DFT results

* RuSi4P4 (P1): AMSET (on r2SCAN's bands) mobility of electrons in the cell 401.4 cm²/(V s), mobility of holes in the cell 93.5 cm²/(V s)
* Ag3SbTe3 (Pnma), light: sun, lifetime: 1, gap: HSE06, bands: semilocal: AMSET (on r2SCAN's bands) mobility of electrons in the cell 32.2 cm²/(V s), mobility of holes in the cell 44.4 cm²/(V s)
* Na2PdSe2 (Cmc21): AMSET (on r2SCAN's bands) mobility of electrons in the cell 28.4 cm²/(V s), mobility of holes in the cell 8.6 cm²/(V s)
* Tl2GeS3 (P-1): AMSET (on r2SCAN's bands) mobility of electrons in the cell 19.5 cm²/(V s), mobility of holes in the cell 8.4 cm²/(V s)
* LiSi3P3 (Pmc21): AMSET (on r2SCAN's bands) mobility of electrons in the cell 76.4 cm²/(V s), mobility of holes in the cell 46.0 cm²/(V s)
* MgHg2Cd2Te5 (I-4m2), light: lamp, lifetime: 1, gap: HSE06, bands: semilocal: AMSET (on r2SCAN's bands) mobility of electrons in the cell 675.8 cm²/(V s), mobility of holes in the cell 33.3 cm²/(V s)
* ZnSiAsP (I212121): AMSET (on r2SCAN's bands) mobility of electrons in the cell 499.7 cm²/(V s), mobility of holes in the cell 392.3 cm²/(V s)
* LaAs2 (P21/c): AMSET (on r2SCAN's bands) mobility of electrons in the cell 139.7 cm²/(V s), mobility of holes in the cell 109.8 cm²/(V s)
* MgCdTe2 (P-4m2): AMSET (on r2SCAN's bands) mobility of electrons in the cell 250.2 cm²/(V s), mobility of holes in the cell 25.2 cm²/(V s)
* ErBO3 (C2/c): AMSET (on r2SCAN's bands) mobility of electrons in the cell 9.3 cm²/(V s), mobility of holes in the cell 4.4 cm²/(V s)
* Zn2SnSiP4 (I-4): AMSET (on r2SCAN's bands) mobility of electrons in the cell 289.7 cm²/(V s), mobility of holes in the cell 179.2 cm²/(V s)
* Li2TeS3 (P21/c): AMSET (on r2SCAN's bands) mobility of electrons in the cell 74.5 cm²/(V s), mobility of holes in the cell 55.4 cm²/(V s)